| Compound | Space group | Method | Result |
|---|---|---|---|
| Rb$_{2}$CaSn$_{2}$Se$_{4}$ | C2/m | r2SCAN+rVV10 | hole mass (along b) 0.28 m_e; hole mass (at 6° from a) 0.85 m_e; hole mass (at 6° from the normal to the ab plane) 9.1 m_e |
| YPSe$_{2}$S$_{2}$ | P$\bar{1}$ | r2SCAN+rVV10 | hole mass (at 25° from [01−1]) 1.9 m_e; hole mass (at 8° from [111]) 4.4 m_e; hole mass (at 15° from [10−1]) 5.9 m_e |
| C11H12N2O3S | P-1 | r2SCAN+rVV10 | hole mass (along a) 13 m_e |
| orthorhombic rhenium hexafluoride | - | r2SCAN+rVV10 | hole mass (along b) 18 m_e; hole mass (along a) 29 m_e; hole mass (along c) 30 m_e |
| CsKIBr | R3m | r2SCAN+rVV10 | hole mass (in the ab plane) 2.6 m_e; hole mass (along c) 19 m_e |
| C$_{10}$H$_{22}$I$_{2}$N$_{10}$NiS$_{2}$ | P$\bar{1}$ | r2SCAN+rVV10 | hole mass (at 14° from the normal to the bc plane) 15 m_e; hole mass (at 21° from [1−1−1]) 47 m_e |
| diindium triselenide | R$\bar{3}$ | r2SCAN+rVV10 | hole mass (in the ab plane) 0.51 m_e; hole mass (along c) 2.3 m_e |
| Ga$_{2}$ZrF$_{6}$ | C2/m | r2SCAN+rVV10 | hole mass (along a) 0.34 m_e; hole mass (along b) 0.74 m_e |
| C$_{8}$H$_{4}$O$_{4}$Zn | P2$_{1}$/c | r2SCAN+rVV10 | hole mass (at 5° from [10−1]) 7.8 m_e; hole mass (along b) 8.3 m_e; hole mass (at 11° from [101]) 31 m_e |
| TlScP$_{2}$Se$_{7}$ | C2 | r2SCAN+rVV10 | hole mass (along [101]) 0.58 m_e; hole mass (along b) 2.6 m_e; hole mass (at 17° from [10−1]) 6.8 m_e |
| Be$_{2}$Sn$_{2}$AsP$_{3}$ | C2 | r²SCAN | hole mass (at 15° from the normal to the ab plane) 0.19 m_e; hole mass (along b) 0.39 m_e; hole mass (at 15° from a) 0.98 m_e |
| Ba$_{3}$P$_{3}$O$_{10}$Cl | Pca2$_{1}$ | r²SCAN | hole mass (along b) 3.2 m_e; hole mass (along c) 7.8 m_e; hole mass (along a) 12 m_e |
| GeVMoO$_{6}$ | Pc | r2SCAN+U | hole mass (along a) 4.1 m_e; hole mass (along b) 4.1 m_e |
| Ba2Hf7O16 | R-3 | r²SCAN | hole mass (in the ab plane) 2.6 m_e; hole mass (along c) 15 m_e |
| Cu$_{2}$ZnO$_{4}$ | I4$_{1}$/a | r²SCAN | hole mass (in the ab plane) 5.1 m_e; hole mass (along c) 28 m_e |
| Cd2P3I | C2/c | r²SCAN | hole mass (at 7° from the normal to the ab plane) 0.44 m_e; hole mass (at 7° from a) 0.82 m_e; hole mass (along b) 1.2 m_e |